First-principles data

formula & system & functional & remark & H(products) − H(reactants) at 298 K [kJ/mol] \\
\hline
gas-phase oxidative addition Ir(acac)(cod) + NH3 → IrH(acac)(NH2)(cod) & acac: acetylacetonate, cod: 1,5-cyclooctadiene & PW6B95-D3(BJ)//ωB97X-D3(BJ) & the same calculation in ωB97M-V missed its lab check on transition metals' reaction enthalpies; a species has a lower, rearranged form & 65.9 \\